Calculated properties

We ran HSE06 ΔSCF on r2SCAN+rVV10 geometries on an As atom (bonded to 3 H, and to Hf of the surface) of intact adsorbed AsH3 on a-HfO2 (6.7 F/nm²) (0.84 nm⁻² coverage) (remark: its lab check passed, but had no case like this; one small patch, and a learned potential made the glass; the surface is metastable, as it has a lower form; its calibration, in a metal, may not carry over; a bond of the surface opens) and found that its EB(As 3d5/2) (adsorbate-free surface E_vac = 0, calibrated to one experimental line) is 49.11 eV.
We ran DFT (r2SCAN) on B on Mg's site next to F on O's site in MgO (space group Fm-3m) (charge +2, Cs symmetry, local vibrational mode: the 3rd highest of 4, mostly of atoms other than the defect's B and F) (remark: its lab check passed, but had no case like this) and found that its ν_harm is 864 cm⁻¹ and its ω_harm (defect B: ¹¹B → ¹⁰B) is 866 cm⁻¹.
We ran TASK on r2SCAN geometries on the F-43m GaAs host with mercury incorporated at 1.56% of the gallium lattice positions (3.4×10²⁰ cm⁻³) (periodic charge-neutral doping, pristine r2SCAN lattice constants, SOC not included) (remark: the same calculation in HSE06 missed its lab check) and found that its blue shift of the absorption edge is 0.174 eV, its optical (conductivity) effective mass of holes is 0.424 m0 and its ωp (unscreened) is 1.06 eV.
When substitutional vanadium on the Si site in β-silicon nitride (charge -1, spin 1, about Cs symmetry, nucleus: N with 2 Si at 1.69 Å and 1 V at 1.94 Å, 1.94 Å from the atom with the most spin) is calculated with hybrid DFT (HSE06), the smallest-magnitude principal value of the ¹⁴N hyperfine tensor is -4.42 MHz, the ¹⁴N principal hyperfine coupling constant (middle by magnitude) is -4.72 MHz, the largest-magnitude principal value of the ¹⁴N hyperfine tensor is -4.73 MHz and the part of the ¹⁴N hyperfine constant a_iso due to core-electron spin polarization is -0.07 MHz.
We ran r2SCAN molecular dynamics on a recoil event initiated on the gallium sublattice of GaInAs2 (ZB with CuAu ordering, 4 As nearest neighbours, 144-atom cell, 0 K, PKA direction ~3° off [100], 51° off the nearest-neighbour bond, straight-line miss distance 1.9 Å at the As atom 4.5 Å ahead, single run at 17.2 eV) and found that its PKA displacement magnitude Δr(t = 58.63 fs) is 3.44 Å, its PKA displacement magnitude Δr(t = 87.43 fs) is 4.35 Å, its PKA displacement magnitude Δr(t = 130.37 fs) is 4.60 Å, its PKA displacement magnitude Δr(t = 193.68 fs) is 4.73 Å, its PKA displacement magnitude Δr(t = 291.18 fs) is 4.86 Å and its PKA displacement magnitude Δr(t = 440.26 fs) is 5.65 Å.
We ran binary-encounter-Bethe (BEB) theory on Hartree-Fock orbitals with an ωB97M-V threshold on gaseous Zn(OiPr) (name: isopropoxozinc) (remark: this method missed its lab check) and found that its σ_max (total electron-impact ionization) is 12.3 Å².
When the gas-phase addition step Ta((CH3)3CN)(N(CH3)2)3 + SiH2Cl2 → Ta(SiH2ClNC(CH3)3)(N(CH3)2)3Cl is calculated with r2SCAN-D4//ωB97X-D3(BJ) (remark: not checked against measurements), the reaction enthalpy ΔHr (298 K) is -108.2 kJ/mol.
We ran r2SCAN with half a core hole on an O atom (neighbours In at 2.14 Å (which has 5 O), In at 2.15 Å (5 O), In at 2.26 Å (6 O), In at 2.40 Å (5 O); 2.37 Å from the defect) at an O vacancy (charge +2; the missing O was bonded to 4 In; nearest metals In at 2.1 Å, In at 2.2 Å, In at 2.5 Å, In at 2.6 Å and Zn at 3.4 Å) in amorphous InGaZnO_x (In/Ga/Zn molar ratio 10/1/1) (remark: such values missed their lab check; a learned potential made the glass) and found that its E_onset(with defect) − E_onset(without defect) for the same atom's O K-edge absorption is -0.48 eV and its O K-edge absorption centroid shift relative to the same atom without the defect is -0.20 eV.
When lithium impurity atoms dissolved in V2N (divanadium nitride) (space group P-31m) (rich limits from the elemental reference phases or the onset of spontaneous vacancy formation, neglecting secondary compound phases) is calculated with optB86b-vdW on r2SCAN geometries (remark: not checked against measurements), the equilibrium interstitial diffusion activation energy Q in the V-rich limit, measured from its lowest-energy site is 3.46 eV and the equilibrium interstitial diffusion activation energy Q in the N-rich limit, measured from its lowest-energy site is 5.10 eV.
We ran DFT (r2SCAN) on fluorine incorporated in place of oxygen in an amorphous oxide of In, Ga and Zn in the atomic ratio 2:1:1 (at the oxygen site bound to gallium at 1.83 and 1.84 Å and to zinc at 2.03 Å before defect formation) (remark: a learned potential made the glass; not checked against measurements; one site in one model) and found that its Fermi level, counted upwards from the conduction band minimum, at which the ion takes two electrons and parts into a neutral O vacancy and a distant ion (charge +1) is 0.67 eV.
When a Hf atom (in HfI2; bonded to 2 I, and to 3 Si and 3 Ni of the surface) of reacted HfI4 (split into HfI2 (on Ni and Si), I (on Ni) and I (on Si)) on bare NiSi(010), in the setting Pnma, whose b is the shortest axis (coverage 0.89 per nm²) is calculated with PBEsol ΔSCF on r2SCAN+rVV10 geometries (remark: its lab check passed, but had no case like this; the thin slab distorts; the surface is metastable, as it has a lower form; its calibration, in a metal, may not carry over; other products may be lower; less sure for a transition metal in a compound), the Hf 4f7/2 core-level binding energy relative to EF (calibrated against one experimental peak) is 14.83 eV.
When tetragonal (P42/nmc) ZrO2:Sc,H with Sc at a cation-site fraction of 6.25% and H at an anion-site fraction of 3.12% (fully relaxed, single Zr30Sc2O62H2 SQS) is calculated with hybrid DFT (HSE06) (remark: not checked against measurements), the average high-frequency dielectric constant ε∞ is 4.73.